DFT results

When a Ta-on-Cu substitution (TaCu) in orthorhombic La2Cu2O5 (space group No. 55) (1-in-8 replacement) is calculated with r²SCAN (remark: doubtful: the average over energy may be far from the value at the Fermi level itself, and can even change the other way), the D(E) averaged from about 0.4 eV below to about 0.4 eV above EF is 0.192 states/eV per atom.

We ran HSE on Pt substituting for Co in Ru3CoRh2Al6 (space group Cmmm) (1 in 4) and found that its D(E) averaged from about 0.4 eV below to about 0.4 eV above EF is 0.261 states/eV per atom.

When rhombohedral La2PtSe (space group No. 166) is calculated with GGA-PBEsol, the D(E) averaged from about 0.4 eV below to about 0.4 eV above EF is 0.709 states/eV per atom.

We ran LDA on SrPd2SnAs (space group P4/nmm) and found that its D(E) averaged from about 0.4 eV below to about 0.4 eV above EF is 0.477 states/eV per atom.

We ran MS1 on a neutral Ti vacancy (VTi) (next to 4 Ge, 6 Si and 4 Ta) in monoclinic Ti2Ta2Ge3Si5 (space group No. 5) (24-atom host supercell) and found that its D(E) averaged from about 0.4 eV below to about 0.4 eV above EF is 0.300 states/eV per atom.

We ran LDA on a neutral Sr vacancy (VSr) in tetragonal SrNiSn2Ge (space group No. 107) (25-atom host supercell) and found that its D(E) averaged from about 0.4 eV below to about 0.4 eV above EF is 0.400 states/eV per atom.

When a neutral Ta-on-Te antisite (TaTe) (2-fold site) in orthorhombic TaTe5 (space group No. 63) (36-atom host supercell) is calculated with HSE06+D3(BJ), the D(E) averaged from about 0.4 eV below to about 0.4 eV above EF is 0.303 states/eV per atom.

When a Pt-on-Ge substitution (PtGe) in cubic Mn3Ge (space group No. 221) (1-in-8 replacement) is calculated with r²SCAN, the D(E) averaged from about 0.4 eV below to about 0.4 eV above EF is 0.774 states/eV per atom, the spin polarization near the Fermi level is -38.93 %, the total magnetic moment per cell is 79.88 Bohr magnetons and the maximum spin magnetic moment on a single atom is 3.499 Bohr magnetons.

When a Fe-on-Co substitution (FeCo) in tetragonal cobalt monoboride (CoB) (space group No. 141) (1-in-16 replacement) is calculated with r²SCAN, the D(E) averaged from about 0.4 eV below to about 0.4 eV above EF is 0.461 states/eV per atom, the spin polarization near the Fermi level is -35.03 % and the maximum spin magnetic moment on a single atom is 1.694 Bohr magnetons.

When an In-on-Pd substitution (InPd) (8-fold site) in orthorhombic Sr2CaPd3Sb4 (space group No. 21) (1-in-9 replacement) is calculated with HISS, the D(E) averaged from about 0.4 eV below to about 0.4 eV above EF is 0.304 states/eV per atom.

We ran HSE on a Si-on-Al substitution (SiAl) in hexagonal Sc4AlN3 (space group No. 194) (25% Si doping) and found that its D(E) averaged from about 0.4 eV below to about 0.4 eV above EF is 0.167 states/eV per atom.

We ran GGA-PBEsol on monoclinic Cr8C5P3 (space group No. 5) and found that its D(E) averaged from about 0.4 eV below to about 0.4 eV above EF is 0.547 states/eV per atom.

When monoclinic K2HfTiS4 (space group No. 10) is calculated with GGA-PBEsol, the D(E) averaged from about 0.4 eV below to about 0.4 eV above EF is 0.519 states/eV per atom and the formation energy referenced to the R-3m phases of KHfS2 and KTiS2 is -7.585 meV/atom.

We ran r²SCAN on orthorhombic Sc5Si2Bi (space group No. 69) and found that its D(E) averaged from about 0.4 eV below to about 0.4 eV above EF is 1.070 states/eV per atom.

When Cd substituting for Ga in Nb2GaC (space group R-3m) (1 in 7) is calculated with GGA-PBEsol, the D(E) averaged from about 0.4 eV below to about 0.4 eV above EF is 0.435 states/eV per atom.

We ran rSCAN on rhombohedral Mn3FeSi4 (space group No. 146) and found that its D(E) averaged from about 0.4 eV below to about 0.4 eV above EF is 0.421 states/eV per atom, its spin polarization near the Fermi level is -44.72 % and its maximum spin magnetic moment on a single atom is 2.202 Bohr magnetons.

We ran HISS+SOC on hexagonal Hf3PdNiCuAl3 (space group No. 174) and found that its D(E) averaged from about 0.4 eV below to about 0.4 eV above EF is 0.388 states/eV per atom.

We ran HSE12 on neutral interstitial Y (Y_i) in hexagonal YCu3Al2 (space group No. 191) (54-atom host supercell) and found that its D(E) averaged from about 0.4 eV below to about 0.4 eV above EF is 0.333 states/eV per atom.

When a neutral As-on-Bi antisite in Sc4AsSb2Bi (space group P2/m) (32-atom cell) is calculated with HSE, the D(E) averaged from about 0.4 eV below to about 0.4 eV above EF is 0.122 states/eV per atom.

When a neutral In vacancy (VIn) (site 1 of 3) in orthorhombic Au4In5Sn3 (space group No. 42) (24-atom host supercell) is calculated with GGA-PBEsol, the D(E) averaged from about 0.4 eV below to about 0.4 eV above EF is 0.362 states/eV per atom.

When Hg substituting for Ga in ScPtGa (space group P31m) (1 in 9) is calculated with r²SCAN, the D(E) averaged from about 0.4 eV below to about 0.4 eV above EF is 0.558 states/eV per atom.

We ran GGA-PBEsol on Sr substituting for Ca in CaGa4 (space group I4/mmm) (1 in 9) and found that its D(E) averaged from about 0.4 eV below to about 0.4 eV above EF is 0.254 states/eV per atom.

When a neutral Au-on-Zn antisite (AuZn) in triclinic La8AuZn2 (space group No. 2) (33-atom host supercell) is calculated with GGA-PBEsol, the D(E) averaged from about 0.4 eV below to about 0.4 eV above EF is 1.134 states/eV per atom.

We ran AM05 on WC-type niobium nitride (space group No. 187) and found that its D(E) averaged from about 0.4 eV below to about 0.4 eV above EF is 0.163 states/eV per atom.